First-principles data

the aqueous equilibrium [Al(C6H5O7)(H2O)3] ⇌ [Al(C6H5O7)(OH)(H2O)2]⁻ + H⁺ (ligand, in any protonation state: citrate) was studied in ωB97M-V/SMD//B3LYP-D4 with 12 explicit outer waters plus a DLPNO-CCSD(T) correction found without them (remark: the same calculation in ωB97M-V/SMD missed its lab check; the method's mean absolute error on like measurements is 1.9 log units), where its acidity constant pK_a at 25 °C equals 6.4.
the aqueous equilibrium [Al(C2H7O7P2)(H2O)4]²⁺ + H2O ⇌ [Al(C2H6O7P2)(H2O)5]⁺ + H⁺ (ligand, in any protonation state: 1-hydroxyethane-1,1-diphosphonate) was studied in LC-ωPBE-D3(BJ)/SMD//B3LYP-D4 with no outer waters and a literature proton hydration energy (remark: the same calculation in ωB97M-V/SMD missed its lab check; the method's mean absolute error on like measurements is 4.1 log units), where its acidity constant pK_a at 25 °C equals -1.6.
Within PBE0-D3(BJ)/SMD//B3LYP-D4 with 12 explicit outer waters, the aqueous equilibrium [Bi(C3H4N2)(H2O)7]³⁺ ⇌ [Bi(C3H4N2)(OH)(H2O)4]²⁺ + 2 H2O + H⁺ (ligand, in any protonation state: pyrazole) (remark: the same calculation in ωB97M-V/SMD missed its lab check; the method's mean absolute error on like measurements is 2.2 log units) is found to have an acidity constant pK_a at 25 °C of 1.6.
the dissociation of C$_{6}$H$_{6}$O$_{2}$ into H⁺ and C$_{6}$H$_{5}$O$_{2}$⁻ in aqueous solution (ligand, in any protonation state: catecholate) was studied in r²SCAN-D4/SMD//B3LYP-D4 with 12 explicit outer waters (remark: the method's mean absolute error on like measurements is 2.0 log units), where its acidity constant pK_a at 25 °C equals 6.9.
the aqueous equilibrium [Al(C3H3O4)(H2O)4]²⁺ ⇌ [Al(C3H2O4)(H2O)4]⁺ + H⁺ (ligand, in any protonation state: malonate) was studied in r²SCAN-D4/SMD//B3LYP-D4 with 12 explicit outer waters (remark: the same calculation in ωB97M-V/SMD missed its lab check; the method's mean absolute error on like measurements is 2.6 log units), where its acidity constant pK_a at 25 °C equals -2.5.
Within ωB97M-V/SMD//B3LYP-D4 with 12 explicit outer waters, the loss of H⁺ and H$_{2}$O from [Bi(H$_{2}$O$_{2}$)(OH)(H$_{2}$O)$_{4}$]²⁺ to give [Bi(HO$_{2}$)(OH)(H$_{2}$O)$_{3}$]⁺ in aqueous solution (ligand, in any protonation state: peroxide) (remark: this method missed its lab check; the method's mean absolute error on like measurements is 1.6 log units) is found to have an acidity constant pK_a at 25 °C of 2.5 and a Δ$_{r}$G⦵(25 °C) of 14.5 kJ/mol.
the deprotonation of [GeF(OH)$_{3}$(H$_{2}$O)] to [GeF(OH)$_{4}$]⁻ and H⁺ in aqueous solution was studied in DLPNO-CCSD(T)/CBS//B3LYP-D4 plus ωB97M-V/SMD solvation with no outer waters and a literature proton hydration energy (remark: the same calculation in ωB97M-V/SMD missed its lab check; the method's mean absolute error on like measurements is 4.4 log units), where its acidity constant pK_a at 25 °C equals 5.3.
the deprotonation of [Hf(C$_{2}$H$_{3}$O$_{2}$)(OH)$_{3}$(H$_{2}$O)$_{2}$] to [Hf(C$_{2}$H$_{3}$O$_{2}$)(OH)$_{4}$(H$_{2}$O)]⁻ and H⁺ in aqueous solution (ligand, in any protonation state: acetate) was studied in LC-ωPBE-D3(BJ)/SMD//B3LYP-D4 with no outer waters and a literature proton hydration energy (remark: the same calculation in ωB97M-V/SMD missed its lab check; the method's mean absolute error on like measurements is 4.1 log units), where its acidity constant pK_a at 25 °C equals 8.8.